Computed values

rSCAN gives In4Ga2P3As3 [Cm, no. 8] (remark: doubtful: it includes the strain energy of another functional's geometry) an E_f of -0.39 eV per atom.

PBE gives ordered Hf0.25Zr0.75S2 [Cmmm, no. 65] (remark: doubtful: it includes the strain energy of another functional's geometry) an E_f of -1.33 eV per atom.

PBE gives stishovite (SiO2) [P42/mnm, no. 136] an E_f of -2.59 eV per atom. In experiments on SiO2 (P42/mnm), the formation enthalpy is -874.4 kJ/mol (stishovite, 298 K).

PET-OMAD-S (machine-learned potential) predicts that Sc2TeSe [P3m1] (remark: doubtful: it includes the strain energy of another functional's geometry) has an E_f of -1.28 eV per atom.

LDA gives ordered ZnS0.375Se0.375Te0.25 [P3m1, no. 156] an E_f of -0.64 eV per atom.

MACE-MPA-0 (machine-learned potential) gives LiGeNO [Pca21, no. 29] an E_f of -1.26 eV per atom.

PET-OMat-S (machine-learned potential) gives ordered IrNiGe0.5Si0.5 [P-6m2, no. 187] an E_f of -0.30 eV per atom.

rSCAN gives ordered Si0.5Ge0.5 [P63/mmc, no. 194] an E_f of 0.48 eV per atom.